Compound  Functional  Remark  Energy at the step's foot relative to the terrace [eV]
one Hf adatom at the A step of Ru(0001), the step with a square microfacet  DFT (PBEsol)  -  -1.249
single Bi adatom at a close-packed step of Rh(100)  RPBE  -  -0.124
a single Ti adatom at an A step (with a square microfacet) of Ir(111)  DFT (PBEsol)  -  -1.214
a single Cu adatom at an A step (with a square microfacet) of Hf(0001)  RPBE  the slab's magnetism may be an artefact  -0.363
single Fe adatom at a close-packed step of V(110)  DFT (PBEsol)  the adatom is metastable, as it's lower once it enters or rearranges the surface; functionals disagree on its spin  -0.705
a single Bi adatom at a B step (with a triangular microfacet) of Ti(0001)  r²SCAN+rVV10  -  -0.534
single Cu adatom at a close-packed step of Nb(110)  RPBE  the slab's magnetism may be an artefact  -0.372